Calculated properties

PtAg2Au (R-3m)
functional: r2SCAN meta-GGA
nearest-neighbour Ag–Ag distance: 2.84 Å
nearest-neighbour Au–Au distance: 2.84 Å
nearest-neighbour Pt–Pt distance: 2.84 Å

Ag2SF (Imma)
functional: r2SCAN meta-GGA
daylight transmission at 10 nm thickness: 72 %
bandwidth of hyperbolic dispersion: 0.16 eV
absorptive part ε2 of the interband dielectric function averaged from 800 to 2500 nm: 14